## Fe2Ni3 (space group C2/m, No. 12)
r²SCAN results
first-step mass gain due to S uptake: 11.1 %

## MnP-type MoAs
r²SCAN results
first-step mass gain due to S uptake: 12.5 %

## MoCoAs (space group Pnma, No. 62)
r²SCAN results
first-step mass gain due to S uptake: 27.9 %

## MoFeP (space group Pnma, No. 62)
r²SCAN results
first-step mass gain due to S uptake: 11.7 %

## Fe3GaSi2 (space group P6/mmm, No. 191)
r²SCAN results
first-step mass gain due to S uptake: 10.9 %

## Cu7Be (space group Fm-3m, No. 225)
r²SCAN results
first-step mass gain due to S uptake: 7.1 %